Calculated properties

sulvanite Cu3NbTe4 in P-43m by DFT (r2SCAN) -> rms displacement of Cu along one axis at 0 K 4.9 pm, rms displacement of Cu along one axis at 300 K 11.5 pm, rms displacement of Nb along one axis at 0 K 3.5 pm, rms displacement of Nb along one axis at 300 K 8.3 pm, rms displacement of Te along one axis at 0 K 3.9 pm, rms displacement of Te along one axis at 300 K 10.1 pm
SrAl2S4 (strontium thioaluminate) in Cccm, no. 66, electrons by HSE06 + SOC -> thermopower at 900 K for a doping level of 1e+18 cm⁻³ -674 μV K⁻¹, thermopower at 900 K for a doping level of 1e+19 cm⁻³ -476 μV K⁻¹, thermopower at 900 K for a doping level of 1e+20 cm⁻³ -281 μV K⁻¹, thermopower at 900 K for a doping level of 1e+21 cm⁻³ -108 μV K⁻¹
GaGeS in R-3m, no. 166 by HSE06 + SOC -> intrinsic S at T = 600 K (DOS scattering model) -479 μV K⁻¹, intrinsic S at T = 900 K (DOS scattering model) -328 μV K⁻¹
Ba2La2NiTe2O12 in R-3, no. 148, for T = 600 K by r2SCAN+U -> phonon thermal conductivity (κph) 1.6 W m⁻¹ K⁻¹, isotope-pure lattice thermal conductivity (LTC) 1.6 W m⁻¹ K⁻¹, κph with boundary scattering for 100 nm grains 1.4 W m⁻¹ K⁻¹, lattice contribution to the thermal diffusivity 0.57 mm²/s, volumetric specific heat at constant volume 2.83 MJ/(m³ K), heat-capacity-weighted anharmonic phonon linewidth as a percentage of frequency 5.8
GaAsO4 in C2221 by DFT (r2SCAN) -> powder d_eff 0.25 pm/V, largest second-harmonic generation d coefficient for all-parallel polarisations 0.34 pm/V, Miller's delta 0.047 pm/V
strontium zinc molybdenum oxide Sr2ZnMoO6 in Fm-3m, no. 225 by DFT (r2SCAN) (remark: has imaginary modes) -> most negative phonon frequency -132 cm-1, highest lattice vibrational frequency 841 cm-1
RbAlSiO4 in Pna21, no. 33 by DFT (r2SCAN) -> Fröhlich coupling constant α for electrons 4.10, polaron binding energy E_pol (electron) 167 meV, electron polaron effective mass 1.2 mₑ, Fröhlich polaron coupling constant for holes 11.8, averaged LO-phonon energy ELO 38 meV
barium strontium zinc fluoride BaSrZn2F8 in I-4, no. 82 by hybrid DFT (HSE06) -> electronic contribution to the dielectric constant 2.16, optical index n 1.47, linear birefringence 0.002, R (below Eg) 0.036, electronic polarizability αe 12.3 Å³ per formula unit
bismuth scandium iridium oxide BiScIrO6 in P-31c, no. 163, for T = 600 K by DFT (r2SCAN) -> phonon thermal conductivity (κph) 1.4 W m⁻¹ K⁻¹, isotope-pure lattice thermal conductivity (LTC) 1.4 W m⁻¹ K⁻¹, κph with boundary scattering for 100 nm grains 1.3 W m⁻¹ K⁻¹, lattice contribution to the thermal diffusivity 0.48 mm²/s, volumetric specific heat at constant volume 2.96 MJ/(m³ K), heat-capacity-weighted anharmonic phonon linewidth as a percentage of frequency 5.5
LuBi2O4I in P4/mmm, no. 123, electrons by HSE06 + SOC -> thermopower at 900 K for a doping level of 1e+18 cm⁻³ -474 μV K⁻¹, thermopower at 900 K for a doping level of 1e+19 cm⁻³ -280 μV K⁻¹, thermopower at 900 K for a doping level of 1e+20 cm⁻³ -111 μV K⁻¹
Pb2O3 (lead sesquioxide) in Cmcm, no. 63, electrons by r2SCAN + SOC -> thermopower at 300 K for a doping level of 1e+18 cm⁻³ -408 μV K⁻¹, thermopower at 300 K for a doping level of 1e+19 cm⁻³ -217 μV K⁻¹, thermopower at 300 K for a doping level of 1e+20 cm⁻³ -72 μV K⁻¹, thermopower at 300 K for a doping level of 1e+21 cm⁻³ -24 μV K⁻¹
lanthanum scandium vanadium oxide La2ScVO6 in P21/c, no. 14 by r2SCAN+U and HSE06 -> highest LO frequency of the IR-active modes 689 cm-1